Computed values

| compound | space group | system | method | remark | result |
|---|---|---|---|---|---|
| MoHfN2 | #187 | B_i⁰ defect, 32-atom cell | HSE06 | - | electronic density of states near the Fermi level (within about 0.4 eV) 0.324 states/eV per atom |
| PdK2F3Br | #38 | - | r2SCAN+D3(BJ) | doubtful | direction-averaged hole mass mh (harmonic mean) 1.499 m0 |
| Cr2RhN | R3m | (11-20) surface, 4.0 Å film | PBEsol | - | electron work function 4.38 eV |
| ordered Cd0.75Hg0.25S | #1 | Br_S defect (site 8 of 8), 1 in 16 | r2SCAN | - | unit cell dimension a 4.215 Å; lattice constant b 8.033 Å; lattice constant c 13.06 Å; average nearest-neighbor distance at the 4-coordinate dopant site 2.899 Å; ΔV_atom/V_atom 2.706 % |
| Al3Cu3Ir2 | #156 | - | PBEsol | - | formation enthalpy -0.35 eV atom⁻¹ |
| GaCr4AuS8 | #216 | - | TASK | not the ground state | highest spin moment of any atom 3.352 μ_B |
| Sn4Pd2Sb | #166 | Co_Pd defect, 1 in 8 | r2SCAN+rVV10 | - | electronic density of states near the Fermi level (within about 0.4 eV) 0.479 states/eV per atom |
| CuBaN | #131 | Lu_Ba defect, 1 in 8 | r2SCAN | - | unit cell dimension a 3.761 Å; lattice constant c 7.968 Å; average nearest-neighbor distance at the 4-coordinate dopant site 2.316 Å; ΔV_atom/V_atom -3.591 % |
| Ba2CaSeO6 | Fm-3m | - | r2SCAN | - | computed electronic band gap 3.07 eV |
| RbHS | Cmcm | (100) surface, 9.8 Å film | MS1 | - | ionisation energy 4.56 eV |
| Ni4Ti3 | #148 | Li_Ti defect, 1 in 12 | PBEsol | - | electronic density of states near the Fermi level (within about 0.4 eV) 0.851 states/eV per atom |
| Ga3InN2Sb2 | #5 | - | PBEsol | - | electronic density of states near the Fermi level (within about 0.4 eV) 0.168 states/eV per atom; shear modulus (VRH average) 41.01 GPa; modulus of elasticity (Hill average) 106.7 GPa; polycrystalline Poisson's ratio ν (Hill average) 0.301 |
| CoRh5 | #164 | (10-10) surface, 6.9 Å film | HSE06 | doubtful | electron work function 4.63 eV |
| LiCd2InTe4 | I-42m | Mg substituting for In, 1 in 4 | mBEEF | doubtful: it includes the strain energy of another functional's geometry | ΔE_sub 0.06 eV |
| AlCuPdY3Mg3 | #143 | Mg_i⁰ defect, 27-atom cell | PBEsol | - | electronic density of states near the Fermi level (within about 0.4 eV) 0.658 states/eV per atom |
| Ti3NbSi3Ge | #6 | V_Nb⁰ defect, 32-atom cell | HSE06 | doubtful: the cell, or its vacuum, may be too small for this result | electronic density of states near the Fermi level (within about 0.4 eV) 0.360 states/eV per atom |
| Cs2RbAlCl6 | Fm-3m | Ba substituting for Rb, 1 in 4 | r2SCAN | - | unit cell dimension a 10.89 Å; average nearest-neighbor distance at the 6-coordinate dopant site 3.008 Å; ΔV_atom/V_atom 1.391 % |
| GaLiSeS | #24 | - | PBEsol | - | volume per atom 21.6 A^3/atom |
| Al2In3PSb4 | #8 | (0 1 0) surface, 8.8 Å film | MACE-MPA-0 (machine-learned potential) | - | specific surface energy 0.39 J/m2 |
| Al2BP2As | #156 | Pb_Al defect (site 4 of 4), 1 in 16 | PBEsol | - | computed E_LUMO − E_HOMO 0.000 eV; computed widest band gap in the vicinity of the Fermi level 0.319 eV |
| YAuBi2 | P4/mmm | Pb substituting for Bi, 1 in 16 | r2SCAN+rVV10+SOC | doubtful: the cells may differ in a second way, such as a distortion that only some of them made, so their differences needn't come from the stated change | ΔE_sub -0.14 eV |
| In2Sc3Se6 | #12 | - | r2SCAN | - | electronic density of states near the Fermi level (within about 0.4 eV) 0.251 states/eV per atom |
| AlGa7P4As4 | #160 | V_As⁰ defect (site 3 of 4), 48-atom cell | r2SCAN | - | mean radial displacement of the defect's first coordination shell (positive outward) -0.239 Å; max. displacement of host atoms 0.348 Å |
| Nb2PdTe6 | - | Mo_Nb defect in a sheet, 1 in 6 | r2SCAN+SOC | doubtful: it includes the strain energy of another functional's geometry | ΔE_sub 1.23 eV |